Calculated properties

According to r²SCAN+rVV10//rev-vdW-DF2, the reaction Ni(CH2CHCH2)(Cp)* → Ni(CH2CHCH2)* + (Cp)* on Ni/Si-terminated NiSi(010) (axes b < a < c) (remark: the same calculation in rev-vdW-DF2 missed its lab check) has a forward barrier E_a,fwd, referenced to the adsorbed reactant of 0.25 eV and a saddle-point energy with respect to the gaseous reactant of -2.84 eV.
At the rev-vdW-DF2 level, scission of surface-bound Rh(CH2CHCH2)(CO)2 into surface-bound Rh(CH2CHCH2)(CO) and CO on Rh(211) predosed with O to 7.5 atoms/nm² (surface cell area 1.07 nm²) (remark: this method missed its lab check on clean surfaces' barriers; the layer rearranges into a higher form than its reference, and a lower one may exist) shows a forward barrier E_a,fwd, referenced to the adsorbed reactant of 0.33 eV and a saddle-point energy with respect to the gaseous reactant of -2.12 eV.
At the rev-vdW-DF2 level, Ir(CH2CHCH2)3* dissociation into Ir(CH2CHCH2)2* and CH2CHCH2* on Ir(211) with 7.7 preadsorbed NH per nm² (surface cell area 1.82 nm²) (remark: this method missed its lab check on clean surfaces' barriers) shows a forward barrier E_a,fwd, referenced to the adsorbed reactant of 0.54 eV, a saddle-point energy with respect to the gaseous reactant of -1.32 eV and a TS energy shift, covered minus clean surface, gas-referenced of 3.99 eV.
According to optB88-vdW//rev-vdW-DF2, the reaction NH3* → NH2* + H* on Ru(0001) precovered with 1.9 (MeCp) per nm² (1.59 nm² cell) (remark: the same calculation in rev-vdW-DF2 missed its lab check on clean surfaces' barriers) has a forward barrier E_a,fwd, referenced to the adsorbed reactant of 1.09 eV and a reverse barrier referenced to the products adsorbed separately of 1.39 eV.
At the optB88-vdW//rev-vdW-DF2 level, the reaction CNH2* → NH2* + C* on Al/Cu-terminated θ-CuAl2(101) (remark: the same calculation in rev-vdW-DF2 missed its lab check) shows a forward barrier E_a,fwd, referenced to the adsorbed reactant of 0.69 eV.
At the RPBE//rev-vdW-DF2 level, the reaction Mo(CH2CHCH2)Cp(CO)2* → Mo(CH2CHCH2)Cp(CO)* + CO* on Mo(321) precovered with 1.8 (Cp) per nm² (surface cell area 1.67 nm²) (remark: an adsorbate's ring lies on the surface, and has nearly left its metal; it may split as it lands) shows a forward barrier E_a,fwd, referenced to the adsorbed reactant of 0.36 eV.
At the RPBE//rev-vdW-DF2 level, the reaction SiH3N(CH3)2* → N(CH3)2* + SiH3* on Si-terminated CoSi2(111) precovered with 3.4 (EtCp) per nm² (1.49 nm² cell) (remark: the layer has a lower arrangement that the search missed; the reactant is unbound in this method, so this means little) shows a forward barrier E_a,fwd, referenced to the adsorbed reactant of 2.71 eV.
At the RPBE//rev-vdW-DF2 level, *CH3NH → *CH2NH + *H on the Al/Ru-terminated RuAl(110) facet shows a forward barrier E_a,fwd, referenced to the adsorbed reactant of 0.69 eV.